Computed values

| Compound | Symmetry | Case | Functional | Result |
|---|---|---|---|---|
| Sr3MgAl8 | R3m | neutral point defect Sr_Mg, 48-atom simulation cell | HISS | electronic density of states near the Fermi level (within about 0.4 eV) 0.442 states/eV per atom |
| BaTi4O6 | P4/mmm | Bi substituting for Ti (4-fold site), 1 in 12 | N12 | electronic density of states near the Fermi level (within about 0.4 eV) 0.462 states/eV per atom |
| Au4Ag3Bi | Pmma | Cd substituting for Au (site 1 of 2), 1 in 16 | HSE06 hybrid DFT | electronic density of states near the Fermi level (within about 0.4 eV) 0.239 states/eV per atom |
| ZrIr2Zn | Fm-3m | - | GGA-PBEsol | electronic density of states near the Fermi level (within about 0.4 eV) 0.215 states/eV per atom |
| MnAsSe4 | P-1 | - | r2SCAN+rVV10 | electronic density of states near the Fermi level (within about 0.4 eV) 0.307 states/eV per atom; near-E_F spin polarization 11.62 %; largest single-site spin moment (m_max) 3.166 Bohr magnetons |
| A15 Nb3Ir | - | point defect Ga_Ir, 6.25% Ga doping | MS-B86bl | electronic density of states near the Fermi level (within about 0.4 eV) 0.713 states/eV per atom |
| Hf3Ti7Ga3Sb3 | P-62m | neutral point defect Va_Sb, 32-atom simulation cell | GGA-PBEsol | electronic density of states near the Fermi level (within about 0.4 eV) 0.898 states/eV per atom |
| Zr4BN2 | Cmcm | - | HSE06 hybrid DFT | electronic density of states near the Fermi level (within about 0.4 eV) 0.297 states/eV per atom |